First-principles data

- CdIn$_{2}$HfO$_{6}$ (P$\bar{6}$m2, No. 187): SevenNet-0 (machine-learned potential) lowest q = 0 optical phonon frequency ν$_{opt}$ (minus sign if imaginary) -133.5 cm-1
- Pd$_{2}$Rh$_{2}$Cu (Cmcm, No. 63): SevenNet-0 (machine-learned potential) lowest q = 0 optical phonon frequency ν$_{opt}$ (minus sign if imaginary) 62.92 cm-1
- C$_{12}$H$_{10}$Cl$_{2}$ZnN$_{2}$O$_{4}$ (P$\bar{1}$, No. 2): SevenNet-l3i5+D3(BJ) (machine-learned potential) lowest q = 0 optical phonon frequency ν$_{opt}$ (minus sign if imaginary) 27.87 cm-1
- CB$_{4}$Cl$_{6}$O (R3m, No. 160): r²SCAN+D3(BJ) lowest q = 0 optical phonon frequency ν$_{opt}$ (minus sign if imaginary) 34.13 cm-1
- WRh2Al3 (P4/mmm): PET-OMat-S (machine-learned potential) lowest q = 0 optical phonon frequency ν$_{opt}$ (minus sign if imaginary) 99.32 cm-1
- SrGa$_{2}$ (P6/mmm, No. 191): PBEsol lowest q = 0 optical phonon frequency ν$_{opt}$ (minus sign if imaginary) 76.79 cm-1
- Nb$_{4}$Mo (R$\bar{3}$m, No. 166): HSE06 lowest q = 0 optical phonon frequency ν$_{opt}$ (minus sign if imaginary) 166.6 cm-1
- KUF$_{6}$ (R$\bar{3}$, No. 148): SevenNet-0 (machine-learned potential) lowest q = 0 optical phonon frequency ν$_{opt}$ (minus sign if imaginary) 49.84 cm-1
- SrTlO6Cl (P312): PBEsol lowest q = 0 optical phonon frequency ν$_{opt}$ (minus sign if imaginary) -39.76 cm-1
- Sn$_{5}$Cd$_{2}$Se$_{3}$Te$_{4}$ (Imm2, No. 44): PET-OMAD-S (machine-learned potential) lowest q = 0 optical phonon frequency ν$_{opt}$ (minus sign if imaginary) -49.59 cm-1
- Cd$_{2}$Cu$_{2}$PAs (P$\bar{6}$m2, No. 187): PET-MAD-S 1.6 (machine-learned potential) lowest q = 0 optical phonon frequency ν$_{opt}$ (minus sign if imaginary) -58.18 cm-1
- YMgAsO (P4/nmm, No. 129): PBEsol lowest q = 0 optical phonon frequency ν$_{opt}$ (minus sign if imaginary) 51.08 cm-1
- Hg$_{4}$SSe$_{3}$ (Pmm2, No. 25): Stillinger-Weber (force field) lowest q = 0 optical phonon frequency ν$_{opt}$ (minus sign if imaginary) 46.69 cm-1
- Mg$_{4}$AuCu$_{2}$Al (C2/m, No. 12): PET-OMat-S (machine-learned potential) (remark: doubtful) lowest q = 0 optical phonon frequency ν$_{opt}$ (minus sign if imaginary) 52.40 cm-1
- Sn$_{2}$PbCdSe$_{4}$ (Cmmm, No. 65): vdW-DF-cx lowest q = 0 optical phonon frequency ν$_{opt}$ (minus sign if imaginary) 33.50 cm-1
- AgPS$_{2}$ (P4mm, No. 99): PBEsol+D3 lowest q = 0 optical phonon frequency ν$_{opt}$ (minus sign if imaginary) -210.2 cm-1
- CaRuO$_{3}$ (P6$_{3}$/mmc, No. 194): SevenNet-l3i5 (machine-learned potential) lowest q = 0 optical phonon frequency ν$_{opt}$ (minus sign if imaginary) -233.7 cm-1
- MgIr$_{8}$ (I4/mmm, No. 139): GFN1-xTB (tight binding) lowest q = 0 optical phonon frequency ν$_{opt}$ (minus sign if imaginary) -108.6 cm-1
- ErCuO$_{3}$ (R$\bar{3}$c, No. 167): SevenNet-0 (machine-learned potential) (remark: not the ground state) lowest q = 0 optical phonon frequency ν$_{opt}$ (minus sign if imaginary) -122.8 cm-1
- MgCoGa (P4/nmm, No. 129): HSE06 lowest q = 0 optical phonon frequency ν$_{opt}$ (minus sign if imaginary) 142.9 cm-1
- HfFe$_{4}$Zn$_{2}$Ge (P4/mmm, No. 123): PBEsol (remark: doubtful: it relaxed to a cell whose proportions differ from the given one's by over 8%) lowest q = 0 optical phonon frequency ν$_{opt}$ (minus sign if imaginary) 97.09 cm-1
- PdFeO$_{2}$ (R$\bar{3}$m, No. 166): PET-OMat-S (machine-learned potential) lowest q = 0 optical phonon frequency ν$_{opt}$ (minus sign if imaginary) 137.1 cm-1
- Au2CoSn (Fm-3m): MACE-MPA-0 (machine-learned potential) (remark: not the ground state) lowest q = 0 optical phonon frequency ν$_{opt}$ (minus sign if imaginary) 75.01 cm-1
- CrFe$_{2}$Si$_{3}$ (Cmmm, No. 65): PBEsol lowest q = 0 optical phonon frequency ν$_{opt}$ (minus sign if imaginary) 180.6 cm-1
- TlYbO$_{2}$ (R$\bar{3}$m, No. 166): PBEsol lowest q = 0 optical phonon frequency ν$_{opt}$ (minus sign if imaginary) 25.90 cm-1
- ScKSnS$_{4}$ (Imma, No. 74): PBEsol lowest q = 0 optical phonon frequency ν$_{opt}$ (minus sign if imaginary) 54.57 cm-1
- InRuNi$_{2}$C (P4/mmm, No. 123): MACE-MPA-0 (machine-learned potential) lowest q = 0 optical phonon frequency ν$_{opt}$ (minus sign if imaginary) 53.83 cm-1
- C$_{12}$H$_{16}$Cl$_{2}$CuN$_{4}$O$_{8}$ (P$\bar{1}$, No. 2): rVV10 lowest q = 0 optical phonon frequency ν$_{opt}$ (minus sign if imaginary) 36.60 cm-1
- Li$_{2}$MgCdF$_{6}$ (P4/mmm, No. 123): PET-MAD-S 1.6+D3(BJ) (machine-learned potential) lowest q = 0 optical phonon frequency ν$_{opt}$ (minus sign if imaginary) -256.6 cm-1
- NbIr$_{2}$Al (Fm$\bar{3}$m, No. 225): PET-OMAD-S (machine-learned potential) lowest q = 0 optical phonon frequency ν$_{opt}$ (minus sign if imaginary) 35.85 cm-1
- Ta$_{3}$NbC$_{5}$ (Cm, No. 8): MACE-MPA-0 (machine-learned potential) lowest q = 0 optical phonon frequency ν$_{opt}$ (minus sign if imaginary) 90.25 cm-1
- NbTaGe (P4/nmm, No. 129): PBEsol lowest q = 0 optical phonon frequency ν$_{opt}$ (minus sign if imaginary) 88.08 cm-1, R at 589 nm 51.12 %, 589 nm refractive index 4.087, 193 nm refractive index 2.306, extinction coefficient at 193 nm 2.199